Calculated properties

At the DFT-r2SCAN level, Ir$_\text{Al}$ in InAl$_3$As$_4$ (P-43m) (an ordered alloy) (remark: this charge state isn't settled) shows a Bader charge of the Ir atom (defect charge 0) of -0.25 e, a Bader charge of the Ir atom (defect charge -1) of -0.28 e and a Bader charge of the Ir atom (defect charge -2) of -0.36 e.